rev-vdW-DF2 gives the reaction Pt(CH3)(CO)2* → Pt(CO)2* + CH3* on Si-terminated PtSi(011) (axes b < a < c) a Pt-C bond length in the transition state (breaking bond) of 2.31 angstrom, a magnitude of the imaginary frequency at the transition state in the rigid-slab approximation of 116 cm⁻¹, a net Bader charge of the adsorbate at the transition state of -0.38 e and a zero-point energy correction to the forward activation energy of -0.04 eV.